DFT results

When Zr$_2$Ti$_2$GeSi (space group P4mm, No. 99) (-1% biaxial strain in the (001) plane) is calculated with GGA-PBEsol (remark: without LO-TO splitting), the highest Γ-point phonon frequency is 349 1/cm.
When SrCaAu$_2$P$_2$ (space group P$\bar{3}$m1, No. 164) is calculated with PET-MAD-S 1.6 (machine-learned potential), the elastic tensor component C$_{44}$ is 31.86 GPa, the Poisson's ratio (Hill) is 0.255, the polycrystalline longitudinal elastic wave velocity v$_l$ is 4.042 km/s, the aggregate shear-wave velocity V$_S$ is 2.317 km/s and the Debye temperature from elastic constants is 273.4 K.
We ran r²SCAN on tetragonal BaO$_2$ (space group I4/mmm, No. 139) (+1.5% uniaxial strain along [001], other dimensions held) and found that its static ε$_r$ is 15. As measured, unstrained BaO2 (C11, I4/mmm) has a static permittivity of 10.7 (at 2 MHz).
We ran r2SCAN-L on CsCoS$_2$ (space group Immm, No. 71) and found that its magnetic moment is 0.9 μB per atom.